[r²SCAN] InSn₅(0 1 0) (space group Cmmm, #65), 14.4 Å film (remark: doubtful): work function = 4.21 eV
[r²SCAN] Zr3AlC2 MAX phase (space group P63/mmc), N substituting for C, 1 in 16: lattice constant a = 3.331 Å, lattice constant c = 19.89 Å, mean dopant-site bond length (CN = 6) = 2.314 Å, atomic volume change ΔΩ/Ω_0 = -0.476 %
[PET-MAD-S 1.6 (machine-learned potential)] Nb₃VW₃ (space group Cm, #8): volume per atom = 16.6 Å3/atom
[r²SCAN] Nb4RhPt3 (space group P4/mmm), (110) surface, 9.9 Å film: specific surface energy = 2.55 J/m^2
[LDA] HfPtPd2 (space group Cmcm), (001) surface, 9.2 Å film: electronic DOS in a window of about ±0.2 eV centered on the Fermi energy = 0.320 states/eV per atom
[r²SCAN] Ga2Al3O8 (space group C2/m), P substituting for O (site 1 of 3), 1 in 16: energy of substitution = 4.64 eV
[r2SCAN+rVV10] D019 MoCo₃ (space group P6₃/mmc, #194), In_{Mo}, 1 in 6: electronic DOS in a window of about ±0.4 eV centered on the Fermi energy = 0.798 states/eV per atom, spin polarization ratio near the Fermi energy = -23.15 %, net μ_spin per cell = 9.249 μ_B, largest on-site spin moment = 0.800 μ_B
[r2SCAN+SOC] Mg₃Ga₂Al(0 1 0) (space group Ibam, #72), 14.2 Å film (remark: doubtful: it includes the strain energy of another functional's geometry): specific surface energy = 0.72 J/m^2
[r²SCAN] Co₄PtNi(11-20) (space group P6/mmm, #191), 4.0 Å film: theoretical band gap E_g = 0.00 eV
[r2SCAN+SOC] Ta₄Nb₅(1 0 0) (space group I4/mmm, #139), 19.7 Å film (remark: doubtful: it includes the strain energy of another functional's geometry): specific surface energy = 2.59 J/m^2
[r²SCAN] RhCu₃(1 0 0) (space group I4/mmm, #139), 5.5 Å film: electronic DOS in a window of about ±0.2 eV centered on the Fermi energy = 1.023 states/eV per atom
[r²SCAN] K₂SrCd₂O₄ (space group C2/m, #12) (remark: doubtful): directional harmonic mean hole mass ⟨1/m_h*⟩⁻¹ = 1.823 m_e
[HSE] rock salt InP (space group Fm-3m, #225), Zr_{In}, 1 in 16: electronic DOS in a window of about ±0.4 eV centered on the Fermi energy = 0.322 states/eV per atom
[GGA-PBEsol] LaAg₆Al₆ (space group C2/m, #12), neutral Bᵢ, 26-atom cell, from the pure elements: ΔE_f = 1.50 eV
[r2SCAN+rVV10] MgCo₂BiO₆ (space group R3, #146), neutral V_{Bi}, 40-atom cell, from the pure elements: ΔE_f = 4.69 eV
[PET-MAD-S 1.6 (machine-learned potential)] TiNb₄ (space group C2/m, #12): volume per atom = 18.0 Å3/atom
[vdW-DF3-opt1] Au3CuIn, (100) film, about 8 Å thick (on the ordered crystal's own axes), with Sn for the outermost In: work function = 4.84 eV
[HSE] PtAg₅(1 1 0) (space group P4/mmm, #123), 8.0 Å film: theoretical band gap E_g = 0.00 eV
[r2SCAN+rVV10] RuNi₄(1 1 0) (space group I4/m, #87), 7.9 Å film: specific surface energy = 3.06 J/m^2
[WC] Nb₃MoAl₂C₂ (space group P3m1, #156), Cr_{Nb} (site 1 of 3), 1 in 12 (remark: doubtful: it includes the strain energy of another functional's geometry): energy of substitution = 1.21 eV
[PBEsol+DMFT] MgFePd6 (space group P4/mmm): highest long-lived on-site d-electron moment in the paramagnetic (PM) phase = 2.938 μ_B, maximum equal-time d-shell moment = 3.056 μ_B
[SOGGA] Zr₄N₅, (100)-oriented slab, about 11 Å thick, with C for the outermost N: electronic DOS in a window of about ±0.2 eV centered on the Fermi energy = 0.147 states/eV per atom
[GGA-PBEsol] TiCu₂Al₄ (space group R3m, #160) (remark: without LO-TO splitting): highest phonon wavenumber at q = 0 (without LO–TO splitting) = 337 cm^-1
[HSE] Ba3SrTa2O9 (space group P-3m1), Se substituting for Ta, 1 in 4: lattice constant a = 5.948 Å, lattice constant c = 7.586 Å, mean dopant-site bond length (CN = 6) = 1.997 Å, atomic volume change ΔΩ/Ω_0 = -0.340 %